[PBEsol] ordered TiTa0.5Nb0.5N2 (No. 10), under an applied pressure of 8 GPa: density of states N(E) averaged over approximately EF ± 0.2 eV = 0.429 states/eV per atom